According to ωB97M-V//ωB97X-D3(BJ), the gas-phase dissociation SeCl(SMe)⁺ → SeCl⁺ + SMe (remark: not checked against measurements) has a ΔE_diss(0 K) of 3.12 eV.